{"compound": "amorphous In-Zn-O with In:Zn = 1:5", "system": "Zn atom (bonded to 4 O; 3.19 Å from the defect) at an O vacancy (charge +2; the missing O was bonded to 3 In and 1 Zn; nearest metals In at 2.3 Å, In at 2.4 Å, In at 2.7 Å, Zn at 2.8 Å and Zn at 3.2 Å)", "method": "LAK on r2SCAN geometries", "remark": "such values missed their lab check; a learned potential made the glass", "⁶⁷Zn quadrupole coupling constant (C_Q) [MHz]": 24.8}
{"compound": "amorphous Ga-Zn oxide (Ga:Zn = 1:5)", "system": "Zn atom (bonded to 4 O at 1.90 to 2.01 Å), defect-free, quenched sample 4", "method": "r2SCAN meta-GGA", "remark": "such values missed their lab check; a learned potential made the glass; the sign means little, as η is near 1", "⁶⁷Zn quadrupole coupling constant (C_Q) [MHz]": -11.7, "EFG asymmetry parameter η": 0.95}